1. bare NiAl(110) versus amorphous SiO2 with 4.1 OH per nm², initial uptake of tricarbonyl(trimethylenemethane)ruthenium with no inhibitor, under 10 Pa of precursor: transition-state theory on rev-vdW-DF2//r2SCAN+rVV10 (no better than guessing on published processes) (remark: this method missed its lab check on sticking probabilities; first steps on ideal surfaces, not a film's selectivity; one patch of a glass that a learned potential made; the reference surface relaxed to a lower form; the slab has a lower form; this approach missed its lab check on selectivity; uptake on NiAl(110) may be too high) log₁₀ of the uptake-rate ratio of NiAl(110) to SiO2 at 150 °C 8.7